Q: What does revPBE give for BaFe2ZrO6 (P4/mmm) (remark: doubtful: it includes the strain energy of another functional's geometry)?
A: The formation energy is -1.7 eV per atom.

Task: estimate the PET-OMat-S (machine-learned potential) result for NbSiC2 (P63mc).
Answer: formation energy 0.1 eV per atom